Computed values

Task: estimate the RPBE//r2SCAN+rVV10 result for the reaction O-H* + AlCl3 → O-AlCl2* + HCl (first ligand exchange) on amorphous Ta2O5 with 4.7 OH per nm² (1.27 nm² cell) (remark: not checked against measurements; one patch of a glass that a learned potential made).
Answer: ΔE_rxn from the separated reactants to the separated products -1.14 eV, reaction energy from separated reactants to separated products, best site found -1.30 eV, energy change from separated reactants to products still adsorbed on the surface -1.13 eV and desorption energy E_des (gaseous product) -0.01 eV

Q: What does RPBE//rev-vdW-DF2 give for the reaction CH2N* → CH2* + N* on Al/Cu-terminated θ-CuAl2(101) (remark: not checked against measurements; the surface itself rearranges)?
A: The reaction energy for separately adsorbed reactants and products is -0.44 eV.

Task: estimate the optB88-vdW//rev-vdW-DF2 result for OH* → H* + O* on O-precovered Rh(111) (9.9 O atoms/nm²) (periodic surface cell of 1.01 square nanometres) (remark: not checked against measurements; the layer rearranges into a higher form than its reference, and a lower one may exist; the search may have missed a lower arrangement of the layer).
Answer: reaction energy for separately adsorbed reactants and products 0.61 eV

Q: What does r2SCAN on r2SCAN+rVV10 geometries give for the reaction Si-N + HBr → Si-Br + H-N of one molecule with one Si-N bond in amorphous SiBCN containing 8 atomic percent hydrogen (modeled as Si28B24N54C8H10) (for one typical 1.69 Å bond joining the target Si (neighbors: 3 N, 1 C) to the leaving N (neighbors: 1 H, 2 Si, angles to this bond 110° and 123°)) (remark: the same calculation in r2SCAN+rVV10 missed its lab check on reaction energies; the glass is a bond-switching model; other bonds change too; this glass's gap and easiest reactions may be those of defects; the molecule splits at another bond first)?
A: The E(product) − E(empty glass) − E(free molecule) is 3.82 eV.

Q: What does HSE06-D3(BJ)//r2SCAN+rVV10 give for the etch step (*Si)SiH3 → *SiH + SiH2(g) (SiH2 leaving; once the site has reacted with 2 H2) on Si0.5Ge0.5(100)(2×1) with two H per dimer (one on each atom) (Si centre, initial d(Si–H) = 1.48, 1.49, 1.49 Å, d(Si–Si) = 2.35 Å, breaking the bonds initially 1.48 and 2.35 Å long, 1.22 nm² cell) (remark: r2SCAN+rVV10 missed its lab check on desorption; may include the relief of strain in an etched pit; one random arrangement of the alloy)?
A: The energy change on reaction to the separated products is 2.91 eV.

Q: What does HSE06-D3(BJ)//r2SCAN+rVV10 give for the etch step F(g) → F (on the site's own Si), with none of the surface's bonds parted (the first reaction of F• near the Si-Si back bond of (*Si)3SiCl) on Si(111) whose top-layer Si atoms each carry one Cl (in-plane supercell area: 1.15 nm2) (remark: not checked against measurements; its electronic state is in doubt)?
A: The E(product) − E(separated reactants) is -2.49 eV.

Task: estimate the RPBE//rev-vdW-DF2 result for the reaction Al(Me-amd)(CH3)* → Al(Me-amd)* + CH3* on Al/Ru-terminated RuAl(110) (Me-amd: N,N'-dimethylacetamidinate) (remark: this method puts whole depositions too far uphill).
Answer: reaction energy for separately adsorbed reactants and products -0.34 eV

Task: estimate the optB88-vdW//rev-vdW-DF2 result for the reaction CH3OH* → CH3O* + H* on Ru(10-15) precovered with 1.2 dmbd per nm² (1.69 nm² cell, dmbd: 2,3-dimethylbutadiene) (remark: not checked against measurements).
Answer: reaction energy for separately adsorbed reactants and products -0.97 eV

Task: estimate the HSE06-D3(BJ)//r2SCAN+rVV10 result for the reaction Al (second layer) + Ge (top layer) → Al (top layer) + Ge (second layer) (direct exchange between the top two layers; the two bonded atoms swap places directly, with no adatom or vacancy to help) on clean Si(001)-(2×1) surface with Ge as the topmost atomic layer (2.36 nm² simulation cell) (remark: not checked against measurements; its electronic state is in doubt; the reference surface relaxed to a lower form).
Answer: ΔrE -0.27 eV

Q: What does optB88-vdW//rev-vdW-DF2 give for the reaction Ti(CH3)2(Cp)* → Ti(CH3)(Cp)* + CH3* on Si/Ti-terminated C54-TiSi2(131) (axes a < b < c) (remark: this method puts whole depositions too far uphill)?
A: The reaction energy for separately adsorbed reactants and products is -0.48 eV.

Task: estimate the RPBE//rev-vdW-DF2 result for the reaction SiClCH3* → CH3* + SiCl* on Si-terminated Mo5Si3(110) (remark: not checked against measurements).
Answer: reaction energy for separately adsorbed reactants and products 0.41 eV

Q: What does rev-vdW-DF2//r2SCAN+rVV10 give for the etch step *TiF3 + *F → TiF4(g) (the Ti is an adatom, and takes F from the terrace) on Ti(0001) with 7.6×10¹⁴ F/cm² on its terrace (in-plane supercell area: 1.19 nm2) (remark: not checked against measurements; its electronic state is in doubt; r2SCAN+rVV10's magnetism here may be an artefact)?
A: The ΔE to the separated products is 3.86 eV, the E_rxn to the adsorbed product state is 0.41 eV and the desorption energy of the product molecule is 3.45 eV.

Task: estimate the PBE0-D3(BJ) on r2SCAN+rVV10 geometries result for the reaction Si-CH3 + CH3OH → Si-OCH3 + CH4 of one molecule with one Si-CH3 bond in organosilicate glass (SiCOH) with one methyl group to three Si (modelled as Si30C10O55H30) (at one 1.84 Å bond picked for a low transition state, with the attacked Si bonded to 3 O and 1 C, and the leaving C to 3 H and 1 Si at angles of 110°, 111° and 112° to the bond) (remark: the same calculation in r2SCAN+rVV10 missed its lab check on reaction energies; the glass is a bond-switching model).
Answer: E(reacted glass) + E(gas-phase by-product) − E(pristine glass) − E(gas-phase reactant) -1.25 eV

Q: What does rev-vdW-DF2//r2SCAN+rVV10 give for the reaction O-AlMe(OiPr)* + NH2 → O-AlMe(OCMe2)* + NH3 (hydrogen abstraction by a radical; following O-H* + AlMe2(OiPr) → O-AlMe(OiPr)* + CH4; the grafted Al is bonded to one O and one OH of the surface) on α-cristobalite SiO2(101) with 4.9 single silanols per nm² (1.63 nm² cell) (remark: not checked against measurements)?
A: The overall reaction energy at the most favourable site found (isolated reactants → isolated products) is -0.74 eV.

Task: estimate the optB88-vdW//rev-vdW-DF2 result for the surface reaction SiHN(CH2CH(CH3)(O))(CH3)2(ads) → SiN(CH2CH(CH3)(O))(CH3)2(ads) + H(ads) on Ni(111) (remark: not checked against measurements).
Answer: reaction energy for separately adsorbed reactants and products -0.19 eV

Task: estimate the optB88-vdW//rev-vdW-DF2 result for the reaction SiN(C(CH3)(NCH(CH3)2))(CH(CH3)2)* → iPr-amd* + Si* on Ni/Si-terminated NiSi(010) (axes b < a < c) (iPr-amd: N,N'-diisopropylacetamidinate) (remark: not checked against measurements; the surface itself rearranges).
Answer: reaction energy for separately adsorbed reactants and products -0.30 eV

Task: estimate the HSE06-D3(BJ)//r2SCAN+rVV10 result for the reaction OH* + H2S → SH* + H2O (surface group's replacement) on hydroxylated hexagonal La2O3(0001) surface with 10.0 OH/nm² (1.20 nm² simulation cell) (remark: not checked against measurements; the product isn't quite the equation's).
Answer: ΔE_rxn from the separated reactants to the separated products -0.51 eV, energy change from separated reactants to products still adsorbed on the surface -0.83 eV and desorption energy E_des (gaseous product) 0.32 eV

Q: What does rev-vdW-DF2 give for the conversion of adsorbed Al(CH3)2Cl2 and adsorbed TiCl3 into adsorbed Ti(CH3)Cl3 and adsorbed Al(CH3)Cl2 on Al-terminated Al3Ti(110) (remark: this method puts whole depositions too far uphill)?
A: The reaction energy for separately adsorbed reactants and products is -0.71 eV.

Task: estimate the r2SCAN+rVV10//rev-vdW-DF2 result for CH3OH* dissociation to CH3O* and H* on the Ir(211) surface at a Cp precoverage of 1.6 nm⁻² (periodic surface cell of 1.82 square nanometres) (remark: not checked against measurements).
Answer: reaction energy for separately adsorbed reactants and products -0.85 eV

Q: What does HSE06-D3(BJ)//r2SCAN+rVV10 with a ωB97M-V cluster correction give for the reaction N-Al(NH2)(OiPr)* + NH3 → N-Al(NH2)2* + iPrOH (co-reactant's ligand exchange; following N-H* + AlMe2(OiPr) → N-AlMe(OiPr)* + CH4 and then N-AlMe(OiPr)* + NH3 → N-Al(NH2)(OiPr)* + CH4; the grafted Al is bonded to one N and two NH2 of the surface) on β-Si3N4(0001) with 6.0 NH2 and 6.0 NH per nm² (1.50 nm² cell) (remark: not checked against measurements)?
A: The ΔE_rxn (separated reactants → separated products) is 1.02 eV, the relative energy of the adsorbed product state before desorption (separated reactants = 0) is 0.35 eV and the desorption energy of the gaseous byproduct is 0.67 eV.

Task: estimate the r2SCAN+rVV10//rev-vdW-DF2 result for the reaction W((CH3)3CN)2(N(CH3)2)2* → W((CH3)3CN)(N(CH3)2)2* + (CH3)3CN* on Si-terminated tetragonal WSi2(112) (remark: this method puts whole depositions too far uphill).
Answer: reaction energy for separately adsorbed reactants and products -1.24 eV

Q: What does rev-vdW-DF2//r2SCAN+rVV10 give for the reaction H* + H* → H2(g) (recombinative desorption) at two bonded surface atoms (B-H and N-H) on otherwise unpassivated GaN(10-10) surface (1.32 nm² simulation cell) (remark: not checked against measurements)?
A: The E_rxn to fully separated products is 0.67 eV, the reaction energy ΔE before by-product desorption, products adsorbed is 0.59 eV and the desorption energy E_des (gaseous product) is 0.08 eV.

Task: estimate the r2SCAN+rVV10//rev-vdW-DF2 result for loss of CH3CH(CH2)CH3 from adsorbed Al(CH3CH(CH2)CH3)Br, giving AlBr* + CH3CH(CH2)CH3* on Al-terminated D023-ZrAl3(110) (remark: this method puts whole depositions too far uphill).
Answer: reaction energy for separately adsorbed reactants and products 0.40 eV

Q: What does RPBE//r2SCAN+rVV10 give for the reaction H* + H* → H2(g) (recombinative desorption) at two top atoms that face each other across a trough (Ga-H and N-H) on otherwise unpassivated GaN(10-10) surface (1.32 nm² simulation cell) (remark: not checked against measurements)?
A: The E_rxn to fully separated products is 1.12 eV, the reaction energy ΔE before by-product desorption, products adsorbed is 1.16 eV and the desorption energy E_des (gaseous product) is -0.04 eV.